## initially bare amorphous HfO2, then modified (O replaced by 2 F: 2.5 per nm²), recoil ejection of HfF from the surface, kick along the outward normal to the group HfF as a whole with ligands that it shared with its neighbours, which has 3 Hf-O, 3 Hf-F and 1 F-Hf bonds to the surface and whose Hf lies 2.83 Å below the highest atom, 1.19 nm² cell at 0 K, one trajectory after a recoil of 17.96 eV, the departing fragment being the kicked atoms with any ligands that hung on them, less any that have broken away
r2SCAN molecular dynamics results
remark: may be off, as the trajectory didn't conserve energy well; a learned potential made the glass
rise of the leaving fragment at t = 14.07 fs: 0.57 Å
rise of the leaving fragment at t = 26.33 fs: 1.01 Å
rise of the leaving fragment at t = 42.69 fs: 1.50 Å
rise of the leaving fragment at t = 63.1 fs: 2.01 Å
rise of the leaving fragment at t = 87.46 fs: 2.54 Å
rise of the leaving fragment at t = 115.94 fs: 3.02 Å